DFT results

According to CHGNet 0.3.0 (machine-learned potential), gamma-silicon nitride (+1% (001) biaxial strain) has an E_strained − E_unstrained of 1.585 meV/atom and a half-trace of the in-plane stress tensor (compression negative) of 3.029 GPa. At the PET-OMat-S (machine-learned potential) level, ordered W0.5Mo0.5O3 (space group Pmm2) (+2% (010) biaxial strain) shows an E_strained − E_unstrained of 12.48 meV/atom and a half-trace of the in-plane stress tensor (compression negative) of 6.536 GPa. At the GFN1-xTB (tight binding) level, ordered Sn0.25Si0.75 (space group P3m1) (under uniaxial strain of +1.6% in the [11-20] direction) shows an E_strained − E_unstrained of 1.662 meV/atom and a longitudinal stress in uniaxial tension (+) or compression (−) of 1.396 GPa. According to DFT (PBE), In4PAs3 (space group Cmm2) (+3.6% biaxial strain in the (100) plane) has an E_strained − E_unstrained of 22.10 meV/atom and a half-trace of the in-plane stress tensor (compression negative) of 3.340 GPa. According to rVV10, MoSeTe (space group P-6m2) (-4.5% biaxial strain in the (0001) plane, other dimensions held) has an E_strained − E_unstrained of 57.13 meV/atom and a half-trace of the in-plane stress tensor (compression negative) of -9.481 GPa. At the PET-OMAD-S (machine-learned potential) level, chromium nitride (CrN) (space group P-6m2) (biaxially strained by +2.4% in the (11-20) plane, cell otherwise fixed) shows an E_strained − E_unstrained of 22.59 meV/atom and a half-trace of the in-plane stress tensor (compression negative) of 18.07 GPa. At the PET-OMAD-S+D3(BJ) (machine-learned potential) level, LiSbO2 (space group Pmma) (+1% (001) biaxial strain) (remark: doubtful: it relaxed to a cell whose proportions differ from the given one's by over 8%) shows an E_strained − E_unstrained of 0.369 meV/atom and a half-trace of the in-plane stress tensor (compression negative) of 0.915 GPa. At the SevenNet-l3i5+D3(BJ) (machine-learned potential) level, 3R-MoS2 (space group R3m) (+0.75% shear strain between [0001] and [11-20]) shows an E_strained − E_unstrained of 0.041 meV/atom and a τ_shear of 0.099 GPa. At the DFT (PBE) level, Sc5In2N7 (space group I4/mmm) (under uniaxial strain of +0.75% in the [001] direction) shows an E_strained − E_unstrained of 0.463 meV/atom and a longitudinal stress in uniaxial tension (+) or compression (−) of 1.796 GPa. According to PET-OMAD-S (machine-learned potential), Ti4CN3 (space group R-3m) (-3% (0001) biaxial strain) has an E_strained − E_unstrained of 27.65 meV/atom and a half-trace of the in-plane stress tensor (compression negative) of -15.98 GPa. At the PET-OMat-S (machine-learned potential) level, a free-standing 2D crystal of CuNiO4 (biaxial in-plane strain ε = +3%) shows an E_strained − E_unstrained of 15.01 meV/atom and an average in-plane stress (tensile positive) of 3.122 N/m. According to PET-OMAD-S+D3(BJ) (machine-learned potential), Cu2O (space group Pn-3m) (+4.5% biaxial strain in the (001) plane) has an E_strained − E_unstrained of 0.575 meV/atom and a half-trace of the in-plane stress tensor (compression negative) of 0.961 GPa.